DFT results

At the PBEsol ΔSCF on r2SCAN+rVV10 geometries level, a B atom (bonded to 3 H, and to O of the surface) of intact adsorbed BH3 on amorphous HfO2 with 6.7 OH per nm² (coverage 0.84 per nm²) (remark: its lab check passed, but had no case like this; one small patch, and a learned potential made the glass) shows a B 1s BE (vs. E_vac of the adsorbate-free surface, one-point calibration to experiment) of 194.15 eV.

According to PBEsol ΔSCF on r2SCAN+rVV10 geometries, a B atom (bonded to 3 I, and to O of the surface) of intact adsorbed BI3 on low-cristobalite SiO2 (101) facet terminated by single silanols at 4.9/nm² (adsorbed at an areal density of 0.61/nm²) (remark: its lab check passed, but had no case like this) has a B 1s BE (vs. E_vac of the adsorbate-free surface, one-point calibration to experiment) of 198.21 eV.

At the r2SCAN ΔSCF on r2SCAN+rVV10 geometries level, a B atom (in B2H6; bonded to 3 H, and to O and 2 Mg of the surface) of reacted B2H6 (rearranged) on clean MgO(100) slab (adsorbed at an areal density of 0.71/nm²) (remark: its lab check passed, but had no case like this; other products may be lower) shows a B 1s BE (vs. E_vac of the adsorbate-free surface, one-point calibration to experiment) of 194.96 eV.